Calculated properties

When tetragonal CdSr$_{4}$Tl$_{3}$(1 1 4) (I4/mmm, No. 139) is calculated with r2SCAN+rVV10, the E$_{surf}$ is 0.67 J m-2. When the (102) surface of AgCuIn2Se4 (I-4) is calculated with r2SCAN+rVV10, the E$_{surf}$ is 0.54 J m-2. We ran r2SCAN+rVV10 on triclinic Cu$_{2}$SSe$_{3}$SiZn(0 1 1) (P1, No. 1) and found that its E$_{surf}$ is 0.59 J m-2. When the (0001) surface of Ba2AsCl (R-3m) is calculated with r2SCAN (remark: may be polar), the E$_{surf}$ is 0.63 J m-2. We ran r2SCAN on cubic RuTc$_{3}$(1 1 1) (Pm$\bar{3}$m, No. 221) and found that its E$_{surf}$ is 2.33 J m-2. When trigonal BaCa$_{2}$P$_{2}$(20$\bar{2}$1) (P$\bar{3}$m1, No. 164) is calculated with r2SCAN, the E$_{surf}$ is 0.65 J m-2. We ran r2SCAN on orthorhombic Ca$_{2}$Cd$_{5}$(1 0 1) (Ibam, No. 72) and found that its E$_{surf}$ is 0.64 J m-2. When trigonal ordered CdTe$_{0.75}$S$_{0.25}$(11$\bar{2}$0) (P3m1, No. 156) is calculated with r2SCAN+rVV10, the E$_{surf}$ is 0.31 J m-2. When the (230) surface of Ag2HgSiSeS3 (Pc) is calculated with r2SCAN (remark: perhaps lowered by a distortion), the E$_{surf}$ is 0.21 J m-2. When monoclinic Bi$_{2}$MgO$_{6}$Sn(0 1 0) (P2$_{1}$/c, No. 14) is calculated with r2SCAN+rVV10, the E$_{surf}$ is 1.15 J m-2. When orthorhombic Ga$_{3}$RhSc(1 0 2) (Pnma, No. 62) is calculated with r2SCAN, the E$_{surf}$ is 1.29 J m-2. When tetragonal AuInTe$_{2}$(1 0 2) (I$\bar{4}$2d, No. 122) is calculated with r2SCAN, the E$_{surf}$ is 0.25 J m-2. When the (100) surface of MgRu2O6 (P42/mnm) is calculated with r2SCAN, the E$_{surf}$ is 1.25 J m-2. We ran r2SCAN+rVV10 on monoclinic Cd$_{3}$STe$_{2}$(0 1 0) (Cc, No. 9) and found that its E$_{surf}$ is 0.42 J m-2. We ran r2SCAN+rVV10 on the (041) surface of P2Se5 (P21/c) and found that its E$_{surf}$ is 0.19 J m-2. When the (110) surface of Mn3Pt5 (Cmmm) is calculated with r2SCAN, the E$_{surf}$ is 2.07 J m-2. When the (112) surface of Zr2Si (I4/mcm) is calculated with r2SCAN, the E$_{surf}$ is 2.15 J m-2. We ran r2SCAN on the (010) surface of ScP3O9 (Cc) and found that its E$_{surf}$ is 1.46 J m-2. We ran r2SCAN on the (001) surface of SrTa2O6 (Pnma) (remark: perhaps lowered by a distortion) and found that its E$_{surf}$ is 0.98 J m-2. We ran r2SCAN+rVV10 on the (110) surface of Ca3SbN (Pm-3m) (remark: may be polar) and found that its E$_{surf}$ is 1.83 J m-2. When alpha-O$_{7}$Si$_{2}$Y$_{2}$(0 1 0) is calculated with r2SCAN, the E$_{surf}$ is 0.90 J m-2. We ran r2SCAN on the (100) surface of MgRu4Si3 (Im-3m) and found that its E$_{surf}$ is 2.29 J m-2. We ran r2SCAN on tetragonal AlInNa$_{2}$Te$_{4}$(1 1 0) (I$\bar{4}$, No. 82) and found that its E$_{surf}$ is 0.33 J m-2. We ran r2SCAN on triclinic La$_{2}$MgO$_{12}$Sr$_{2}$Zr$_{3}$(1 1 0) (P1, No. 1) and found that its E$_{surf}$ is 1.25 J m-2.